Computed values

Tc7MoZr2Sc2 (R3m) was studied in r2SCAN, where its r2SCAN logarithmically averaged phonon energy ħω_log equals 14.8 meV, its intrinsic London penetration depth calculated with r²SCAN equals 66 nm, its r2SCAN superconducting coherence length in the clean limit equals 14 nm, its superconducting gap variation over the Fermi surface (r2SCAN) equals 31 %, its electron–phonon coupling constant times mean square phonon energy in r2SCAN equals 367 meV² and its clean-limit depairing current density equals 160 MA/cm².

Within r2SCAN, ZnTcSc2 (P4/mmm) is found to have a ρ of 5.91 g cm⁻³, a formation energy with respect to competing phases of 25 meV atom⁻¹, a cohesive energy of the solid of 4.27 eV atom⁻¹ and a density of states at the Fermi energy of 0.96 per eV per atom.